Calculated properties

| formula | space group | method | elastic constant C11 [GPa] | elastic constant C12 [GPa] | elastic constant C13 [GPa] | elastic constant C33 [GPa] | elastic constant C44 [GPa] | elastic constant C66 [GPa] |
|---|---|---|---|---|---|---|---|---|
| tetragonal La₂Pd₄SnGe₃ | P-4m2, tetragonal | r2SCAN | 161 | 66.6 | 102 | 145 | 45.0 | 27.9 |